Calculated properties

V$_{2}$Mn$_{3}$Ge$_{3}$ (P6$_{3}$/mcm) by DFT (r2SCAN) => largest site-resolved magnetic moment 3.61 Bohr magnetons, μ_0M_s 0.99 T, absolute spin polarisation at the Fermi level 4 %, ferromagnetic stabilization energy relative to the lowest competing magnetic order 12 meV per magnetic atom